Computed values

crystal, case, method, remark, total electron-impact ionization cross section at 70 eV [Å²], total electron-impact ionization cross section at 100 eV [Å²], total electron-impact ionization cross section at 200 eV [Å²], total electron-impact ionization cross section at 500 eV [Å²], total electron-impact ionization cross section at 1000 eV [Å²]
gaseous Al(OH)2, name: dihydroxoaluminium, binary-encounter-Bethe (BEB) theory on G0W0 levels//ωB97X-D3(BJ), not checked against measurements, 7.01, 6.92, 5.64, 3.40, 2.08
gaseous GaCl(NH3), name: amminechlorogallium, binary-encounter-Bethe (BEB) theory on G0W0 levels//ωB97X-D3(BJ), not checked against measurements, 10.7, 10.2, 8.13, 4.93, 3.08
gaseous AlMe2(tBu), name: (tert-butyl)dimethylaluminium, binary-encounter-Bethe (BEB) theory on G0W0 levels//ωB97X-D3(BJ), not checked against measurements, 22.1, 21.1, 16.3, 9.32, 5.59
gaseous PdF(acac), name: (acetylacetonato)fluoropalladium, binary-encounter-Bethe (BEB) theory on G0W0 levels//ωB97X-D3(BJ), not checked against measurements, 22.3, 22.4, 18.8, 11.6, 7.14